CaSnGe₂ in P4/mmm, tetragonal by DFT-r2SCAN => theoretical density 5.671 g cm⁻³, avg. NN distance rNN 3.127 Å, a 4.561 Å, lattice parameter c 4.280 Å, mean Ge-site bond distance (CN = 12) 3.160 Å
AgPb3 in Pm-3m by MACE-MPA-0 (machine-learned potential) (remark: without LO-TO splitting) => ω_max(Γ) 67 cm⁻¹
hcp Cs by rSCAN => electronic DOS in a window of about ±0.2 eV centered on the Fermi energy 1.205 states/eV per atom, mean magnitude of the group velocity on the Fermi surface 5.655 10⁵ m/s
WMoO6 in Imma, +3.6% uniaxial strain along [001] by DFT (LDA) (remark: doubtful: the gap is so narrow that the bands may be crossed or inverted) => calculated Eg (direct) 0.142 eV